DFT results

ordered Hg₀.₅Zn₀.₅Te (R3m, #160), (11-20)-oriented surface, 6.7 Å thick layer by GGA-PBE => ionization potential (IP) 5.00 eV